Computed values

- Sr2Ni4Ga3Sn (space group P-4m2): DFT (r2SCAN) width of the hyperbolic frequency range 0.00 eV, average interband ε₂ between 800 and 2500 nm 38
- Ca2 Cu2 Ga3 (space group C2/m): DFT (r2SCAN) formation enthalpy -0.37 eV atom⁻¹
- Ag1 La2 Ni4 P3 (space group P-4m2): DFT (r2SCAN) imaginary part of the interband dielectric function at 3 eV 11, imaginary part of the interband dielectric function at 5 eV 8.6
- Ba2 Ge1 Pd4 Sb3 (space group P-4m2): DFT (r2SCAN) bare conduction-electron plasma energy Ep 4.12 eV, lowest principal unscreened plasma frequency 2.43 eV, first (lowest) plasmon energy 11.98 eV, plasmonic figure of merit −ε′/ε″ at 633 nm 0.74, solar absorptance of an opaque sample 41 %, visible light transmittance of a 10 nm film 55 %
- In2 Rh1 Y6 (space group P-62m): DFT (r2SCAN) bare plasma frequency ωpl 2.56 eV, root-mean-square Fermi velocity 2.87 ×10⁵ m/s, ρ0 × λ 25.5 ×10⁻¹⁶ Ω m², lowest free-carrier plasma energy 1.58 eV, largest principal plasma frequency 3.83 eV, best-axis ρλ 13.1 ×10⁻¹⁶ Ω m²
- Sb1 Sc6 Se3 Si2 (space group C2/m): DFT (r2SCAN) calculated band gap 0.00 eV
- Al1 Co2 Tb2 (space group Immm): DFT (r2SCAN) total mag. moment w/o 4f contribution 0.00 μB per formula unit
- Al1 Ba1 O6 Ru1 (space group P312): DFT (r2SCAN) average net Bader charge per Ba atom 1.72 e, average net Bader charge per Al atom 2.58 e, average net Bader charge per Ru atom 2.37 e, average net Bader charge per O atom -1.11 e
- Te3Br (space group P-1): r2SCAN+rVV10 calculated band gap 0.84 eV
- Al1 O8 Te2 V1 (space group P2_1/c): r2SCAN+rVV10 C46 -1.4 GPa
- Ir1 Ru4 Ti5 (space group P4/mmm): DFT (r2SCAN) absorption cross section per unit volume of a small sphere in water from 400 to 700 nm 6.8 μm²/μm³, absorption cross section per unit volume of a small sphere in water from 700 to 1350 nm 3.4 μm²/μm³
- S3 Y2 (space group C2/m): r2SCAN+rVV10 [101]-direction electron mass 0.35 m0, me* along b 0.40 m0, [10−1]-direction electron mass 0.90 m0